formula & symmetry & system & functional & Seebeck coefficient at 900 K and a carrier concentration of 1e+18 cm⁻³ [μV/K] & Seebeck coefficient at 900 K and a carrier concentration of 1e+19 cm⁻³ [μV/K] & Seebeck coefficient at 900 K and a carrier concentration of 1e+20 cm⁻³ [μV/K] & Seebeck coefficient at 900 K and a carrier concentration of 1e+21 cm⁻³ [μV/K] \\
\hline
pyrochlore Lu$_{2}$Ti$_{2}$O$_{7}$ & - & p-type carriers & r2SCAN with spin–orbit coupling & 812 & 613 & 415 & 217 \\
Sr3AlSb3 & Cmce & electrons & HSE06 with spin–orbit coupling & -457 & -380 & -208 & -75 \\
Sr5SnSe6 & C2/m & electrons & r2SCAN with spin–orbit coupling & -635 & -438 & -244 & -77 \\